- tetragonal BiAlPAs (P-4m2), fixed TlAlPAs cell: rMS-RPBEl electronic DOS in a window of about ±0.2 eV centered on the Fermi energy 0.179 states/eV per atom
- In3RhGa2 (Immm): HSEsol electronic DOS in a window of about ±0.2 eV centered on the Fermi energy 0.294 states/eV per atom
- trigonal HfWPtS6 (P3m1): PBEsol+SOC electronic DOS in a window of about ±0.2 eV centered on the Fermi energy 0.194 states/eV per atom
- tetragonal ScZrGe2As2 (P4mm): OFR2 electronic DOS in a window of about ±0.2 eV centered on the Fermi energy 0.509 states/eV per atom
- trigonal CuAu2BiIn (P3m1): r²SCAN electronic DOS in a window of about ±0.2 eV centered on the Fermi energy 0.329 states/eV per atom, single-crystal elastic constant C11 101.3 GPa, single-crystal elastic constant C12 82.90 GPa, single-crystal elastic constant C13 68.94 GPa, single-crystal elastic constant C33 90.26 GPa, single-crystal elastic constant C44 -3.25 GPa
- hexagonal Ta3In (P6_3/mmc): mBEEF electronic DOS in a window of about ±0.2 eV centered on the Fermi energy 1.178 states/eV per atom
- orthorhombic ReRh2 (Cmcm), (010) in-plane biaxial strain of -1%: r²SCAN electronic DOS in a window of about ±0.2 eV centered on the Fermi energy 0.589 states/eV per atom, elastic strain energy 5.953 meV per atom, mean in-plane stress (negative in compression) -7.056 GPa
- cubic Pb3P4 (P-43m): PBEsol electronic DOS in a window of about ±0.2 eV centered on the Fermi energy 0.190 states/eV per atom, shear modulus (VRH average) 16.25 GPa, E_Hill 37.37 GPa, single-crystal elastic constant C11 35.56 GPa, single-crystal elastic constant C12 8.91 GPa, single-crystal elastic constant C44 18.55 GPa
- MgAg2Al2 (C2/m), at 1.5 GPa: HSE06 electronic DOS in a window of about ±0.2 eV centered on the Fermi energy 0.200 states/eV per atom
- tetragonal Zr2NbAu (P4/mmm): r2SCAN+SOC electronic DOS in a window of about ±0.2 eV centered on the Fermi energy 0.978 states/eV per atom
- rhombohedral Zr2SbS (R3m): HSE06 electronic DOS in a window of about ±0.2 eV centered on the Fermi energy 0.472 states/eV per atom, average electron speed at the Fermi level 5.706 10⁵ m/s
- tetragonal YRhGe3 (I4mm): OFR2 electronic DOS in a window of about ±0.2 eV centered on the Fermi energy 0.292 states/eV per atom